{"formula": "4H-SiC", "sg": "P63mc", "case": "Cl on C's site next to N on C's site, 4H polytype, charge -1, spin 1/2, on the hexagonal site of C and the hexagonal site of C, about C1 symmetry, nucleus: C with 4 Si at 1.84 to 1.90 Å, 1.84 Å from the atom with the most spin", "xc": "r2SCAN on HSE06 geometries", "integrated spin magnetization in the atom's Voronoi volume [electrons]": 0.031}
{"formula": "monoclinic hafnium oxide", "case": "substitutional Rh impurity at the Hf site (Rh_{Hf}), charge +1, spin 1, about C1 symmetry, nucleus: Rh with 6 O at 1.84 to 2.14 Å, part of the defect and with the most spin", "xc": "DD-PBE0 on HSE06 geometries", "integrated spin magnetization in the atom's Voronoi volume [electrons]": 1.136}